DFT results

Formula	Space group	Theory	Volume [Å³ per atom]
ScCr2Ga4	I4/mmm	MACE-MPA-0 (machine-learned potential)	14.9
AgSbH4F2	I4/mmm	SevenNet-0 (machine-learned potential)	15.2
SrCa2PSb	P4mm	PBE0-1/3	34.8
ordered In0.375Ga0.125Al0.5As	Pm	r2SCAN	24.8
Ag2SnSTe2	Cmc21	r2SCAN	30.2
La3Ga3Ge	Imm2	PBEsol	25.0
ordered Zn0.5Hg0.5GeP1.5As0.5	P1	LDA	21.2
CaPt2Ga2	I4/mmm	r2SCAN+rVV10	18.8
Ta6Co7	R-3m	PBEsol	13.2
Mn3FeCo4	Pmm2	MEAM (force field)	11.6
Ti2CrIr	P4/mmm	MACE-MPA-0 (machine-learned potential)	14.3
SnZn2HgS4	P-42m	HSE06	24.5
AgRh3Pt5	Fmm2	PET-OMat-S (machine-learned potential)	15.3
CuAg3Zn2Si2Te8	C2	PBEsol	28.3
BaZn2Sb2	Pnma	PET-OMAD-S (machine-learned potential)	27.0
Fe2Co5PtNi4	P-1	PBEsol	11.0